Computed values

1. Tl2PbRuF8 (P2/m, No. 10): r²SCAN effective mass of holes in the b direction 1.3 mₑ
2. SrPtPoO6 (P312, No. 149): r²SCAN hole effective mass m_h* in the (001) plane 2.6 mₑ, effective mass of holes in the c direction 3.5 mₑ